[PBEsol] MoNbTi (space group P3m1, no. 156), (11-20) face, 6.7 Å thin film: surface energy per unit area = 2.47 J/m^2
[PBEsol] SnZnCa (space group F-43m, no. 216): Voigt-Reuss-Hill Poisson ratio ν_VRH = 0.225, polycrystalline longitudinal sound velocity = 4.288 km s⁻¹, aggregate shear-wave velocity V_S = 2.555 km s⁻¹, elastic Debye temperature θ_D = 292.2 K
[MS-B86bl] PdTi2Si2 (space group P4/mbm, no. 127), (100) face, 6.2 Å thin film (remark: doubtful: it includes the strain energy of another functional's geometry): surface energy per unit area = 2.09 J/m^2
[MACE-MPA-0+D3(BJ) (machine-learned potential)] Sn2AuAgSc2S8 (space group Imm2, no. 44): G_VRH = 19.63 GPa, modulus of elasticity (Hill average) = 54.69 GPa, max. Γ phonon freq. (computed cell) = 360.9 1/cm, ΔH_mix relative to ScAgSnS4 (Imma) and ScAuSnS4 (Imma) = -2.211 meV/atom, Voigt-Reuss-Hill Poisson ratio ν_VRH = 0.393, polycrystalline longitudinal sound velocity = 4.779 km s⁻¹